Simulation summary

According to SevenNet-0 (machine-learned potential), monoclinic ZnIn₂SeS₃ (space group Cm) has a modulus of rigidity (Hill average) of 15.76 GPa, a Young's modulus (Voigt–Reuss–Hill average) of 40.31 GPa, a ν (Hill average) of 0.279, an isotropic aggregate VP of 3.473 km s⁻¹, a polycrystalline shear wave velocity of 1.924 km s⁻¹ and a Debye temperature from elastic wave velocities of 214.8 K.

According to r2SCAN, orthorhombic BaPt₂Au₃ (space group Cmmm) has an average nearest-neighbor distance around Au (CN = 6) of 2.801 angstrom.

At the PBEsol level, In3Al3P2Sb4 (space group P3m1) shows a V/N of 29 Å³/atom.

At the r²SCAN+rVV10 level, rhombohedral MnCo₄Ga₃ (space group R3̄m) shows a magnetization M of 0.7 μB/atom.

At the r2SCAN level, orthorhombic PbCdSn₂TeSe₃ (space group Pmmm) shows an average DOS within approximately ±0.4 eV of the Fermi level of 0.084 states/eV per atom, a frequency of the highest optical mode at Γ in the computed cell of 138.1 1/cm and a PbCdSn₂Se₄–PbCdSn₂Te₄ mixing energy (Pmmm endmembers as reference) of 12.71 meV atom⁻¹.

At the PBEsol level, MnFe2Al3 (space group Cmmm) shows a calculated bandgap of 0.0 eV.

At the M05 level, trigonal WMo₃S₆Te₂ (space group P3m1) ((0001) plane strained biaxially by +2.4%) shows a calculated bandgap of 1.2 eV.

At the PBEsol level, orthorhombic Si₂GeSn (space group Pmm2) shows an enthalpy of formation of 0.1 eV atom⁻¹.

At the GFN1-xTB (tight binding) level, tetragonal Ga₅P₂As₂Sb (space group I4̄m2) shows a modulus of rigidity (Hill average) of 28.96 GPa, a Young's modulus (Voigt–Reuss–Hill average) of 75.03 GPa, a second-order elastic constant C11 of 105.5 GPa, a second-order elastic constant C12 of 30.57 GPa, a second-order elastic constant C13 of 46.69 GPa and a second-order elastic constant C33 of 91.21 GPa.

At the r2SCAN level, rhombohedral Be₂Zn₃Se₄Te (space group R3m) (remark: without LO-TO splitting) shows a highest phonon wavenumber at q = 0 (without LO–TO splitting) of 536 1/cm.

According to AM05, rhombohedral La₆IrO₁₂ (space group R3̄) (+1.6% [0001] uniaxial strain) has a highest spin moment of any atom of 1.523 Bohr magnetons.

According to rev-vdW-DF2, tetragonal V₃Au₂ (space group I4/mmm) has an average DOS within approximately ±0.2 eV of the Fermi level of 0.782 states/eV per atom.

At the r2SCAN level, monoclinic Li₂Sc₂STe₃ (space group C2) (in the Li₂In₂STe₃ lattice) shows a total (electronic + ionic) dielectric constant of 8.

According to PET-OMat-S (machine-learned potential), cubic Ni₆BSn₂ (space group Fm3̄m) has an enthalpy of formation of -0.2 eV atom⁻¹.

According to LDA, rhombohedral Ba₂SrSi₆ (space group R3̄) has an incompressibility of 61 GPa.

At the r2SCAN level, monoclinic HfZr₂WN₄ (space group P2/m) shows an average DOS within approximately ±0.2 eV of the Fermi level of 0.310 states/eV per atom.